Calculated properties

Calculations on a (100)-oriented surface of barium zirconium oxide Ba₆ZrO₈ (space group Fm3̄m) (terminated by O over Ba₄O₂, from the bulk band edges) with r2SCAN meta-GGA yield an E_vac − E_CBM of 0.40 eV.
With r2SCAN+U, we obtain for a (101̄1)-oriented surface of cobalt titanium oxide CoTiO₃ (space group R3̄) (terminated by O over Co, from the bulk band edges) an E_vac − E_CBM of 3.44 eV.
With r2SCAN+U, we obtain for the CrSbP₂O₈(001) surface (space group P2₁/m) (terminated by O over P, from the bulk band edges) an E_vac − E_CBM of 6.98 eV.
With HSE06 hybrid DFT, we obtain for the ordered MgTe₀.₇₅Se₀.₂₅(114) surface (space group P4̄m2) (terminated by Mg₄Te₃Se over Mg₄Te₃Se, from the bulk band edges) an E_vac − E_CBM of 3.30 eV.
Calculations on the SrBaSiS₄(001) surface (space group P2₁/m) (terminated by Ba over S, from the bulk band edges) with HSE06 hybrid DFT yield an E_vac − E_CBM of 0.62 eV.
Calculations on a (101)-oriented surface of barium lanthanum manganese sulfide BaLa₂MnS₅ (space group I4/mcm) (terminated by a half-occupied layer of S over S and La, from the bulk band edges) with HSE06 hybrid DFT yield an E_vac − E_CBM of 3.69 eV.
With HSE06 hybrid DFT, we obtain for a (101̄1)-oriented surface of magnesium cadmium oxide Mg₂CdO₃ (space group P3̄m1) (terminated by a half-occupied layer of O over Cd, from the bulk band edges) an E_vac − E_CBM of 2.48 eV.
Calculations on a (100)-oriented surface of barium calcium iridium oxide Ba₂CaIrO₆ (space group Fm3̄m) (terminated by O over 2 Ba, from the bulk band edges) with r2SCAN meta-GGA yield an E_vac − E_CBM of 3.43 eV.